DFT results

Pd5Al3 (space group Pbam), (201) surface, ending in PdAl over Pd
functional: r2SCAN
outer atoms move out from slab middle (Al): -0.09 Å
outer atoms move out from slab middle (Pd): -0.04 Å

Rb2BeF4 (space group Pnma), (001) surface, ending in Rb over 2 F
functional: r2SCAN
outer atoms move out from slab middle (Rb): -0.06 Å